First-principles data

When Cl substituting for Ir at the Σ5 (310)[001] symmetric tilt grain boundary in CsCl-type IrAl (one solute atom per 0.85 nm²) is calculated with DFT (PBEsol) (remark: not checked against measurements), the E_seg at the most stable segregation site, relative to a substitutional site in bulk IrAl (negative if bound) is -1.76 eV.